DFT results

ZnO in the P63mc structure containing 5.9×10²⁰ lutetium impurities per cubic centimeter on 1.39% of the zinc lattice positions, host at its undoped r2SCAN lattice constants, with an ordered array of neutral impurities
functional: DFT (r2SCAN)
remark: the same calculation in HSE06 missed its lab check
relative change in optical effective mass due to spin-orbit coupling for the undoped host with rigid bands at the same electron density: 0.0 %

H-doped cubic SrTiO<sub>3</sub> (Pm-3m) with 4.17% of the O sites substituted (2.1×10²¹ cm⁻³), host at its undoped r2SCAN lattice constants, with an ordered array of neutral impurities
functional: DFT (r2SCAN)
remark: the same calculation in HSE06 missed its lab check
relative change in optical effective mass due to spin-orbit coupling for the undoped host with rigid bands at the same electron density: 0.0 %